crystal & symmetry & method & remark & result \\
\hline
ZrK3NaSe4 & P-43m & mBJ & - & calculated band gap E_g 3.59 eV \\
Ge2SSe & I41/amd & PBEsol & without LO-TO splitting & highest Γ-point phonon frequency 192 cm-1 \\
Rh4TiHf3As4 & P-43m & PBEsol & - & bulk modulus B_0 168 GPa \\
AlW2Ti3 & P4/mmm & HSE06 & - & atomic volume 16.1 Å³/atom \\